| Crystal | Symmetry | Theory | Minimum optical phonon frequency ω_min at the Γ point (imaginary modes negative) [cm^-1] | Directionally averaged lattice thermal conductivity κL at 300 K [W m-1 K-1] | κ_lat ⊥ c at 300 K [W m-1 K-1] | c-axis lattice thermal conductivity at 300 K [W m-1 K-1] | Mean phonon thermal conductivity κph at 300 K, excluding phonon-isotope scattering [W m-1 K-1] |
|---|---|---|---|---|---|---|---|
| tetragonal digallium pentatelluride | I4/m, tetragonal | r²SCAN | 65.80 | 2.662 | 2.080 | 3.826 | 2.705 |